1. the gas-phase protolysis SiF(OCH3)3 + CH3OH → Si(OCH3)4 + HF: ωB97X-D3(BJ) Si-F distance (reacting bond in the first reactant) 1.60 Å, Si-F Mayer bond order (reacting bond in the first reactant) 1.10, Hirshfeld charge on the Si in the first reactant 0.57 e, H-O distance (reacting bond in the second reactant) 0.96 Å, H-O Mayer bond order (reacting bond in the second reactant) 0.98
2. second transition state in the aqueous cleavage of the Si-F bond of Si(OH)3-F by OH⁻, 1 further explicit water, etchant at 1 mol/L, associative path; at this point: Si-F breaks: B3LYP-D4/C-PCM Si-F distance (bond to the leaving group) 2.261 Å, magnitude of the imaginary frequency 175 cm-1